Simulation summary

diamond cubic Si (space group Fd-3m), Ga on Si's site next to N on Si's site, charge 0, atom: N with 3 Si at 1.87 to 1.88 Å, part of the defect by r2SCAN ΔSCF (remark: such values missed their lab check; one k-point can split like atoms by about 0.3 eV) → N 1s XPS chemical shift vs. N on the Si site (q = -1) 0.92 eV, initial-state contribution to the N 1s core-level shift relative to substitutional N on the Si site in charge state -1 0.98 eV, final-state relaxation contribution to the N 1s BE shift (reference: N on the Si sublattice at charge -1) -0.06 eV
uncovered (111) face of iridium, N atom (bonded to 2 C and Si; one of 3 alike) of intact adsorbed SiH(NMe2)3, areal coverage of 0.98 per square nanometer by r2SCAN ΔSCF on r2SCAN+rVV10 geometries (remark: not checked against measurements; at best metastable, as a reacted form is lower) → N 1s CLS (ref.: N bonded to 2 C and Si in SiH(NMe2)3 gas, WF of adsorbate-free surface added) 0.56 eV, initial-state part of the N 1s shift (relative to N bonded to 2 C and Si in gaseous SiH(NMe2)3, after adding the adsorbate-free surface's work function) 2.40 eV, final-state (screening) part of the N 1s shift (relative to N bonded to 2 C and Si in gaseous SiH(NMe2)3, after adding the adsorbate-free surface's work function) -1.84 eV
β-Si3N4, technetium atom occupying a silicon lattice site (TcSi), charge -1, atom: N with 2 Si at 1.68 to 1.69 Å and 1 Tc at 1.88 Å, 1.9 Å from the defect by PBEsol ΔSCF on r2SCAN geometries (remark: such values missed their lab check) → N 1s core-level shift relative to the same site in the perfect crystal -0.94 eV, N 1s core-level binding energy shift relative to the average over N sites in the perfect crystal -1.23 eV
polar-oriented Al0.25Ga0.75N with Si3N4 overlayers, N atom (bonded to 2 Al at 1.84 to 1.90 Å and 2 Ga at 1.95 to 2.00 Å; 1.8 Å from the defect's centre; 1.3 Å into the Al0.25Ga0.75N from the interface at the metal face (0001) of Al0.25Ga0.75N) at an Al dangling bond (backed by three N) (charge +1; 1.2 Å into the Al0.25Ga0.75N from the interface at the metal face (0001) of Al0.25Ga0.75N) in a stack by HSE06 ΔSCF (remark: atoms' shifts narrowly missed their lab check; one small model of the interface) → N 1s CLS vs. the same atom with the defect absent 0.71 eV
Ru(0001), with a quarter layer of O in hcp hollows (2×2), N atom (bonded to 2 C, and to Ru of the surface) of intact adsorbed imidazole, coverage 0.99 per nm² by RPBE ΔSCF on r2SCAN+rVV10 geometries (remark: not checked against measurements) → core-level N 1s binding-energy shift (relative to N bonded to 2 C in gaseous imidazole, after adding the adsorbate-free surface's work function) 0.22 eV
amorphous Al2O3 bearing 7.2 OH groups per square nanometer, N atom (bonded to 2 C and Al, and to Al of the surface) of intact adsorbed Al(NMe2)3, areal coverage of 0.90 per square nanometer by PBEsol ΔSCF on r2SCAN+rVV10 geometries (remark: not checked against measurements; one small patch, and a learned potential made the glass; the surface is metastable, as it has a lower form; at best metastable, as a reacted form is lower; a bond of the surface opens) → N 1s ΔBE vs. N bonded to 2 C and Al in the gas-phase TDMAA monomer 0.35 eV
α-cristobalite SiO2(101) surface with 4.9 single silanol groups per nm², N atom (in C10H25HfN2O; bonded to 2 C and Hf; one of 2 alike) of the adsorbed product of the step O-Hf(NEtMe)3* + tBuOH → O-Hf(NEtMe)2(OtBu)* + HNEtMe (earlier: Hf(NEtMe)4 binds at O-H and loses NEtMe as HNEtMe), areal coverage of 0.61 per square nanometer by r2SCAN ΔSCF on r2SCAN+rVV10 geometries (remark: not checked against measurements; the product may have lower forms) → binding-energy offset of the N 1s photoemission line from that of N bonded to one Hf and 2 C in Hf(NMeEt)4 gas -0.14 eV, initial-state component of the N 1s XPS chemical shift relative to nitrogen bonded to 2 C and Hf in gaseous tetrakis(ethylmethylamido)hafnium 0.32 eV, N 1s core-level shift (final-state part only) vs. N bonded to 2 C and Hf in gas-phase tetrakis(ethylmethylamino)hafnium -0.46 eV
h-BN, boron antisite on the nitrogen site (BN), at the measured lattice, charge 0, atom: N with 3 B at 1.43 to 1.47 Å, 2.6 Å from the defect by PBEsol ΔSCF on r2SCAN geometries (remark: such values missed their lab check) → N 1s XPS chemical shift relative to the defect-free host -0.26 eV
bare amorphous InGaZnO4, N atom (bonded to H and 2 Si, and to Ga of the surface; donating an H bond to O) of intact adsorbed SiMe3(NHSiMe3), coverage 0.86 per nm² by r2SCAN ΔSCF on r2SCAN+rVV10 geometries (remark: not checked against measurements; one small patch, and a learned potential made the glass; a bond of the surface opens) → core-level N 1s binding-energy shift (relative to N bonded to H and 2 Si in gaseous SiMe3(NHSiMe3)) 1.48 eV, initial-state part of the N 1s shift (relative to N bonded to H and 2 Si in gaseous SiMe3(NHSiMe3)) 3.00 eV, final-state (screening) part of the N 1s shift (relative to N bonded to H and 2 Si in gaseous SiMe3(NHSiMe3)) -1.52 eV
4H-SiC, pair made of an interstitial nitrogen atom and an arsenic atom occupying a silicon lattice site (N_i–As_Si), 4H polytype, charge 0, on the Si site with 4 C at 1.89 to 1.90 Å, atom: N with 1 C at 1.42 Å and 3 Si at 1.65 to 2.02 Å, part of the defect by PBEsol ΔSCF on r2SCAN geometries (remark: such values missed their lab check) → N 1s XPS chemical shift vs. N on the C site (q = +1) -2.30 eV
GaN, pair made of the nitrogen vacancy and a boron atom occupying a gallium lattice site (VN–BGa), charge +1, atom: N with 1 B at 1.53 Å and 3 Ga at 2.03 to 2.04 Å, 1.5 Å from the defect by r2SCAN ΔSCF (remark: such values missed their lab check) → N 1s XPS chemical shift relative to the defect-free host 0.90 eV, initial-state component of the nitrogen 1s XPS chemical shift, referenced to the defect-free host 0.85 eV, final-state term of the N 1s CLS (referenced to the defect-free bulk) 0.05 eV
amorphous HfO2 bearing 6.7 OH groups per square nanometer, N atom (in C8H25HfN4; bonded to 2 C and Hf, and to Hf of the surface) of reacted Hf(NMe2)4 (turned into C8H25HfN4 (with H from the slab, on Hf and O)), areal coverage of 0.84 per square nanometer by HSE06 ΔSCF on r2SCAN+rVV10 geometries (remark: not checked against measurements; one small patch, and a learned potential made the glass; other products may be lower) → N 1s BE shift from N attached to 2 C and one Hf in TDMAHf vapor -0.46 eV